RPBE//rev-vdW-DF2 gives the elementary step Co(PF3)* + * → Co* + PF3* on CoSi2(110) (Co/Si termination) a transition-state energy relative to the adsorbed reactant of 0.84 eV.

PBEsol on HSE06 geometries gives a substitutional B dopant paired with a substitutional Sn dopant in C (#227) (charge 0, spin 1/2, about C3v symmetry, nucleus: C with 4 C at 1.52 to 1.55 Å, 2.21 Å from the atom with the most spin, mean of 3 alike) an isotropic HFCC for ¹³C of 32.9 MHz, a b(¹³C) (where A∥ = a + 2b) of 5.19 MHz and a Voronoi spin population of the atom of 0.043 electrons.

rev-vdW-DF2 predicts that the band of the bend of OH bonded to Hf and Si (one mode per cell) at the reacting site after the step O-HfCl3* + tBuOH → O-HfCl2(OtBu)* + HCl (earlier: HfCl4 binds at O-H and loses Cl as HCl) on (101)-oriented alpha-cristobalite SiO2 with 4.9 Q3 Si-OH surface sites per nm² (simulation cell of 1.6 nm²) (remark: such values missed their lab check in r2SCAN+rVV10; the product may have lower forms) has a band position (harmonic approximation) of 1050 cm⁻¹.

TASK gives V_O with added H near the a-ZrO2/a-Al2O3 interface (depth in a-Al2O3 = 0.1 Å, relative to interface 1) (remark: one site in one model; the passivant doesn't stay bonded at the defect; the defect moves or rebonds away from this site; includes a wider rearrangement of the stack; the same calculation in HSE06 missed its lab check) a thermodynamic charge-state transition energy (+3/+1) measured from the valence band top of amorphous ZrO2 of 3.28 eV.

r2SCAN + harmonic transition-state theory gives Cl interstitial migration in N1 V1 (#187) (Cl on the N site with that atom kicked out in the ground state, along the fastest diffusion direction, [001], HCl and H2 at 1 bar each, assuming a dilute solution and no compound formation) (remark: not checked against measurements; the lowest interstitial has a host atom off its site, which may take a high barrier to reach; in the undisturbed crystal it would dissolve less, bind to vacancies much more strongly and perhaps move faster; the small cell strains the interstitial, raising its energy; the small cell strains the saddle, raising its energy; one saddle of the network is mostly a move of host atoms, with an assumed prefactor; a lower path may have been missed) a log₁₀ of the permeability Φ (atoms m⁻¹ s⁻¹) at 100 °C of -181.9, a log₁₀ of the permeability Φ (atoms m⁻¹ s⁻¹) at 400 °C of -93.4 and a log₁₀ of the permeability Φ (atoms m⁻¹ s⁻¹) at 800 °C of -52.1.

r2SCAN+rVV10 gives the polar Pca2₁ phase of Hf0.75Zr0.25O2 with 3.12 cat.% Mg and compensating vacancies on 1.56% of O sites (0 GPa, Hf23Zr8MgO63 quasirandom supercell, single configuration, single domain, 1-axis on the long axis, 3-axis on the polarization vector as defined from cubic fluorite) (remark: not checked against measurements) an elastic tensor component C44 of 89 GPa, an elastic tensor component C55 of 88 GPa and an elastic tensor component C66 of 126 GPa.

r2SCAN ΔSCF on r2SCAN+rVV10 geometries gives a surface Ti atom (bonded to 5 O, and to As of the adsorbate; 0.8 Å below the adsorbate-free surface's top heavy atom) beside intact adsorbed AsH3 on bare TiO2 anatase (101) surface (0.86 nm⁻² coverage) (remark: its lab check passed, but had no case like this; less sure for a transition metal in a compound) a binding energy offset of the titanium 2p3/2 photoemission peak from the substrate's own peak of -0.11 eV, a Ti 2p3/2 initial-state shift vs. the substrate line of -0.26 eV and a final-state term of ΔEB(Ti 2p3/2) relative to the substrate peak of 0.15 eV.

ωB97M-V//r2SCAN+rVV10 predicts that the reaction Al(OH)2* + F* → Al vacancy + AlF(OH)2(g) at a top Al atom (originally bonded to 3 F and 3 O) on fluorinated α-Al2O3(0001) with 10.2 F/nm² (1.37 nm² cell of a rebuilt version of the surface) (remark: not checked against measurements; the surface has many rebuilt forms, and lower ones may exist) has an etch product desorption energy of 5.70 eV.

r2SCAN ΔSCF on HSE06 geometries predicts that a Ga atom (bonded to 3 N at 1.98 to 2.03 Å and 1 Ga at 2.62 Å; 1.8 Å from the defect's centre; 3.8 Å into the GaN from the interface) at an N vacancy (charge -1; 4.4 Å into the GaN from the interface) in a stack of SiO2 on (1-100)-oriented GaN (remark: atoms' shifts narrowly missed their lab check; one small model of the interface) has a Ga 2p XPS peak shift towards higher binding energy from the mean peak position inside defect-free GaN of -0.96 eV.

r2SCAN+rVV10//rev-vdW-DF2 predicts that SiH2Cl2* dissociation into SiH2Cl* and Cl* on the Si-terminated (112) surface of tetragonal WSi2 with 6.4 preadsorbed Br atoms per nm² (A = 1.24 nm²) (remark: the same calculation in rev-vdW-DF2 missed its lab check on clean surfaces' barriers; the surface itself rearranges; an adsorbed state may be short-lived; the layer has a lower arrangement that the search missed) has a transition-state energy relative to the adsorbed reactant of 2.03 eV.

harmonic transition-state theory on RPBE//rev-vdW-DF2 predicts that the reaction AlCpCl2* → AlCl2* + (Cp)* on Al-terminated NiAl(100) has a log10 of the site-normalized backward rate constant in s⁻¹ at unit coverages, 300 °C of 6.7 and a log10 of the reaction probability per gas-surface collision at 300 °C of 0.0.

r2SCAN+rVV10//rev-vdW-DF2 gives the reaction Ir(Me-amd)(CO)2* → Ir(CH3NC(CH3)NCH2)(CO)2* + H* on Ir(111) precovered with 23.6 B per nm² (1.61 nm² cell, Me-amd: N,N'-dimethylacetamidinate) (remark: the same calculation in rev-vdW-DF2 missed its lab check on clean surfaces' barriers; the surface itself rearranges; the layer rearranges into a higher form than its reference, and a lower one may exist; the search may have missed a lower arrangement of the layer; the barrier may be too low, as DFT didn't follow the whole path; the clean surface's cell may differ in width) a transition-state destabilization relative to the clean surface, both energies referenced to the gas (positive = less stable) of 1.02 eV.